With DFT-HSE06, we obtain for Rb2PaTaO6 in Imma a computed minimum vertical gap between the valence and conduction bands of 4.38 eV and a computed E_gap with SO coupling of 4.03 eV.
Calculations on Cs2K2Ge4Ta2O15 in C2 with DFT-HSE06 yield a computed minimum vertical gap between the valence and conduction bands of 5.19 eV.